First-principles data

Within r2SCAN+D3, sodium hydroxide (space group I4$_1$md) is found to have a net spin moment of 0.00 Bohr magnetons per atom. Within DFT-r2SCAN, Ti$_2$TcRu (space group Fm$\bar{3}$m) is found to have a net spin moment of 0.00 Bohr magnetons per atom. Within r2SCAN+U, CrVF$_4$ (space group C2/m) is found to have a net spin moment of 0.17 Bohr magnetons per atom. Within DFT-r2SCAN, LaYCoN3 (space group Imm2) is found to have a net spin moment of 0.34 Bohr magnetons per atom. lithium iron nitride (space group Pm) was studied in DFT-r2SCAN, where its net spin moment equals 0.00 Bohr magnetons per atom. Ba$_4$AgCu$_2$InO$_8$ (space group I4/mmm) was studied in DFT-r2SCAN, where its net spin moment equals 0.00 Bohr magnetons per atom. Within r2SCAN+rVV10, CsLuHf$_2$O$_6$ (space group P$\bar{3}$1m) is found to have a net spin moment of 0.00 Bohr magnetons per atom. Within DFT-r2SCAN, Cs2NaLaP2 (space group P42/nmc) is found to have a net spin moment of 0.00 Bohr magnetons per atom. Within DFT-r2SCAN, MgPt$_2$Zn (space group P4/mmm) is found to have a net spin moment of 0.00 Bohr magnetons per atom. Within DFT-r2SCAN, LaY$_2$N$_3$ (space group I4/mmm) is found to have a net spin moment of 0.00 Bohr magnetons per atom. Within DFT-r2SCAN, Pd$_2$VSn (space group I4/mmm) is found to have a net spin moment of 0.00 Bohr magnetons per atom. NbZn (space group R$\bar{3}$m) was studied in r2SCAN+rVV10, where its net spin moment equals 0.00 Bohr magnetons per atom. Within r2SCAN+U+rVV10, Ag$_2$FeI$_4$ (space group I$\bar{4}$2m) is found to have a net spin moment of 0.00 Bohr magnetons per atom. TiOS (space group P4/nmm) was studied in r2SCAN+rVV10, where its net spin moment equals 0.00 Bohr magnetons per atom. Tl$_2$SnF$_6$ (space group P$\bar{3}$m1) was studied in DFT-r2SCAN, where its net spin moment equals 0.00 Bohr magnetons per atom. Within r2SCAN+rVV10, monoclinic silicon arsenide (space group C2/m) is found to have a net spin moment of 0.00 Bohr magnetons per atom. Within r2SCAN+rVV10, LiVTe$_2$ (space group C2/m) is found to have a net spin moment of 0.51 Bohr magnetons per atom. Bi$_2$TeS$_2$ (space group C2/m) was studied in r2SCAN+D4, where its net spin moment equals 0.00 Bohr magnetons per atom. ferric chloride (space group P$\bar{1}$) was studied in r2SCAN+rVV10, where its net spin moment equals 0.00 Bohr magnetons per atom. KNaGeB$_3$ (space group R$\bar{3}$m) was studied in DFT-r2SCAN, where its net spin moment equals 0.00 Bohr magnetons per atom. Within DFT-PBE, Li$_3$MnF$_5$ (space group Cmc2$_1$) is found to have a net spin moment of 0.00 Bohr magnetons per atom. PdReF$_6$ (space group R$\bar{3}$) was studied in DFT-r2SCAN, where its net spin moment equals 0.12 Bohr magnetons per atom. La$_3$Co$_2$Si$_2$N$_3$ (space group I4/mmm) was studied in DFT-r2SCAN, where its net spin moment equals 0.00 Bohr magnetons per atom. Within DFT-r2SCAN, SnSiP$_2$ (space group R3m) is found to have a net spin moment of 0.00 Bohr magnetons per atom.